A Zn atom (bonded to 6 O; to 4 O without the defect; 3.44 Å from the defect) at an O vacancy (charge +2; the missing O was bonded to 1 In and 3 Zn; nearest metals Zn at 2.1 Å, In at 2.2 Å, Zn at 2.7 Å, Zn at 2.8 Å and Ga at 3.3 Å) in a-InGaZnO4 (low density, 5.53 g/cc) was studied in r²SCAN (remark: not checked against measurements; a learned potential made the glass; without the cell's charged background, about 0.2 eV higher per unit of positive charge; with the core hole its sign may differ), where its initial-state Zn 1s core-level shift (CLS) from the mean Zn binding energy in the defect-free film equals -0.19 eV and its ΔE_B(Zn 1s, initial state) with respect to the same site in the defect-free cell equals -0.03 eV.